Simulation summary

According to r²SCAN, KCsGeF<sub>6</sub> (P312) has a volume of 21.1 Å³/atom.

According to r²SCAN, Co<sub>5</sub>Mg<sub>2</sub>B<sub>4</sub> (Fmmm) has a bulk modulus of 182 GPa.

According to r²SCAN, Rh<sub>4</sub>SiP (R-3m) has an interband ε2 (3 eV) of 6.6 and an interband ε2 (5 eV) of 10.

At the r²SCAN level, AlCu<sub>4</sub>Pt<sub>5</sub> (P4/mmm) shows a reflectance (450 nm) of 54 %, a reflectance (550 nm) of 62 %, a reflectance (633 nm) of 65 % and a reflectance (650 nm) of 65 %.

According to r2SCAN+rVV10, Hg<sub>5</sub>TlCl<sub>11</sub> (C2/m) has an electron effective mass of 0.60 m_e.

According to r2SCAN+rVV10, C<sub>10</sub>H<sub>13</sub>AgO<sub>2</sub>S<sub>2</sub> (P-1) has a field gradient Vzz (Ag) of -6.34 ×10²¹ V/m² and a field gradient's asymmetry (Ag) of 0.81.

At the HSE level, InAuS<sub>2</sub> (Pccm) shows a calculated least direct gap of 2.68 eV, a calculated band gap with spin-orbit coupling of 1.97 eV and a calculated least direct gap with spin-orbit coupling of 2.53 eV.

At the r²SCAN level, Ir<sub>2</sub>HfMg (P4/mmm) shows a volume of 16.0 Å³/atom.

At the r2SCAN+U level, MgMnSe<sub>2</sub>O<sub>8</sub> (I-4m2) shows a mean Bader basin volume (Mg) of 5.1 Å³, a mean Bader basin volume (Mn) of 9.4 Å³, a mean Bader basin volume (Se) of 7.9 Å³ and a mean Bader basin volume (O) of 13.9 Å³.

According to r2SCAN with spin–orbit coupling, RbLa2Br7 (Cmmm) has a valence spin splitting of 0.00 meV, a valence spin splitting coefficient α of 0.00 eV Å, a conduction spin splitting of 0.00 meV and a conduction spin splitting coefficient α of 0.00 eV Å.

According to r²SCAN, InPt<sub>2</sub>Mg<sub>3</sub> (Fd-3m) has a mean Bader basin volume (Mg) of 7.0 Å³, a mean Bader basin volume (Pt) of 37.3 Å³ and a mean Bader basin volume (In) of 17.8 Å³.

At the r²SCAN level, Hf2CoRh (P4/mmm) shows a nearest neighbours (Hf–Co) of 2.75 Å and a nearest neighbours (Hf–Rh) of 2.81 Å.

At the r²SCAN level, Sc<sub>3</sub>SiN<sub>2</sub> (P6<sub>3</sub>/mmc) shows a states at the Fermi level of 0.18 per eV per atom.

At the r2SCAN+rVV10 shifted to the HSE06 gap level, C<sub>10</sub>H<sub>11</sub>NTe (P-1) shows an onset of direct absorption at 1 per μm of 3.82 eV, a calculated onset above band gap of 0.04 eV, an onset of direct absorption at 10 per μm of 3.95 eV, a direct absorption at 589 nm of 0.00 per μm and an efficiency of an ideal solar cell 0.5 μm thick by direct absorption of 0.2 %.

According to r2SCAN+U, CoCa<sub>2</sub>BaF<sub>8</sub> (P2/m) has a Neel temperature of 1.5 K, a mean field temperature of 4.4 K and a Curie Weiss temperature of -4.4 K.

According to r²SCAN, Ca2Pt5Si2 (P4/mmm) has an electrons per atom (filled shells, Pt 5d) of 9.1, a band centre from the Fermi level (filled shells, Pt 5d) of -3.52 eV, an electrons per atom (filled shells, Si 3p) of 3.0 and a band centre from the Fermi level (filled shells, Si 3p) of -4.45 eV.